Computed values

Within r2SCAN+U, Sr7Cu16ZnO24 (P1) is found to have a bulk modulus B of 102 GPa.
Within DFT-r2SCAN, K3Cu3Sb2 (R-3m) is found to have a bulk modulus B of 22 GPa.
Within r2SCAN+rVV10, Li2CaB4C4 (P2/c) is found to have a bulk modulus B of 154 GPa.
Zr2Co2Ga3Al7 (I4mm) was studied in DFT-r2SCAN, where its bulk modulus B equals 117 GPa.
TiNb3WOsB4 (Pm) was studied in DFT-r2SCAN, where its bulk modulus B equals 284 GPa.
Within DFT-r2SCAN, WO3 (R3c) is found to have a bulk modulus B of 40 GPa. In the lab, WO3 (P21/c) shows a bulk modulus of 27 GPa.
CaCu3Al2 (P6/mmm) was studied in DFT-r2SCAN, where its bulk modulus B equals 94 GPa.
Cs2NiPd29S4 (P1) was studied in DFT-r2SCAN, where its bulk modulus B equals 74 GPa.
KTa14Nb4Se4 (P4/mmm) was studied in DFT-r2SCAN, where its bulk modulus B equals 85 GPa.
Within DFT-r2SCAN, Mo2SiB2 (I-4m2) is found to have a bulk modulus B of 277 GPa.
Within r2SCAN+rVV10, CsTh2As3 (P-6m2) is found to have a bulk modulus B of 50 GPa.
ScHfN2 (P4/nmm) was studied in DFT-r2SCAN, where its bulk modulus B equals 248 GPa.
NaAgBeSiS4 (C2221) was studied in DFT-r2SCAN, where its bulk modulus B equals 53 GPa.
K2BaV2(PO4)4 (P-1) was studied in r2SCAN+U, where its bulk modulus B equals 52 GPa.
Within DFT-r2SCAN, Hf3WC4 (R-3m) is found to have a bulk modulus B of 279 GPa.
W3Te2Se4 (C2/m) was studied in r2SCAN+rVV10, where its bulk modulus B equals 45 GPa.
NaGa5S8 (P-4) was studied in r2SCAN+rVV10, where its bulk modulus B equals 46 GPa.
Within r2SCAN+rVV10, BaCdSiTe4 (Ama2) is found to have a bulk modulus B of 20 GPa.
Within DFT-r2SCAN, Sc8B8N3Cl (P3m1) is found to have a bulk modulus B of 170 GPa.
Hf2MnCo3 (R-3m) was studied in DFT-r2SCAN, where its bulk modulus B equals 162 GPa.
Within DFT-r2SCAN, Rh2InAs (P21/c) is found to have a bulk modulus B of 144 GPa.
Cs2Mg2RhSb3O12 (P-4) was studied in DFT-r2SCAN, where its bulk modulus B equals 73 GPa.
Ca2TaSbO7 (P-4m2) was studied in DFT-r2SCAN, where its bulk modulus B equals 164 GPa.
Within r2SCAN+rVV10, NaBiTeS (F-43m) is found to have a bulk modulus B of 41 GPa.